Computed values

Zr₇N₈ in P1̄, No. 2, dilute F dopant; r²SCAN; E_sol(F_N) -2.53 eV; ΔH_sol(F on N site) at saturation 2.09 eV; change in supercell volume on replacing one nitrogen atom with fluorine 3.3 Å³
double perovskite Ba₂MgMoO₆; r2SCAN+rVV10; formation enthalpy -3.0 eV atom⁻¹
Sr₂Au₃Hg in Cm, No. 8; r2SCAN+rVV10; calculated band gap 0.0 eV
CePd₇Au₄ in P1̄, No. 2, (001) surface; r²SCAN; electron work function 5.0 eV
Ca₇CoZr₁₂O₃₂ in Cm, No. 8; r²SCAN; formation enthalpy -3.5 eV atom⁻¹
K4SrU3O12 in Im-3m, Cl on O's site; the study of a defect in HSE06 (with r2SCAN's lattice and size correction); HSE06 donor ionization energy 1.41 eV; min(ET − EV, EC − ET) for the deepest defect level in HSE06 1.41 eV
Ba₂Al₇Si in P4̄m2, No. 115; r²SCAN; V/N 23 Å³/atom
brownmillerite-type dicalcium aluminate, N replacing O (N_O); r2SCAN+rVV10, against HSE06's band edges; deepest defect level measured from the nearest band edge 2.00 eV; donor ionization energy 4.62 eV; acceptor energy level EA measured from the top of the valence band 2.00 eV; acceptor-related emission peak energy 2.12 eV
PrMg₂Ni₇Al₂ in R3̄m, No. 166, (011̄2) surface, spin-unpolarized; r²SCAN; electron work function 4.3 eV
CuFeO3 in R-3; HSE06; calculated band gap 1.8 eV
Ca₁₆Sn₁₅O₄₆(CO₂) in P1̄, No. 2; r2SCANh; V/N 12 Å³/atom
Ho₂NBr₂ in R3̄m, No. 166; r2SCAN+rVV10; mass density 7.72 g/cc; energy relative to the most stable decomposition products -28 meV per atom; density of states at the Fermi energy 0.27 per eV per atom
Cs₂Pb₂Te₃ in C2/c, No. 15; r2SCAN+rVV10; V/N 43 Å³/atom
FeTi₂O₂(PO₄)₂ in P2₁/c, No. 14; r2SCAN+U; calculated direct gap Eg^dir 2.02 eV
Nb₄CoGe in P4/mcc, No. 124, (100) surface; r²SCAN (remark: on (100), nearest to Nb); DFT-r2SCAN reaction barrier for H₂ dissociation from the adsorbed molecular precursor 0.07 eV; EFS(H₂ dissociation, adjacent fragments, r²SCAN) -1.55 eV; energy of the H₂ dissociation transition state with the r2SCAN functional -0.49 eV
double perovskite neodymium magnesium titanate, (111) surface; r²SCAN; surface energy per unit area 1.3 J m-2